- one Re atom on free-standing pristine monolayer 1H-NbS2, where it lands: rev-vdW-DF2 Hirshfeld magnetic moment of Re 0.00 μB, net magnetic moment (spin) 0 μB